Q: What does ωB97X-D3(BJ) give for gaseous Pt(OH)(dmap)⁺ (doublet, cation of: (1-dimethylamino-2-propoxo)(hydroxo)platinum)?
A: The length of the shortest bond between central Pt and ligand O is 1.873 Å, the longest centre–ligand distance r_max(Pt–O) is 1.902 Å, the internuclear separation R(Pt–N) is 1.991 Å, the θ_min(N–Pt–O) is 87 deg, the largest ∠N–Pt–O is 93 deg and the angle subtended at Pt by two O atoms is 178 deg.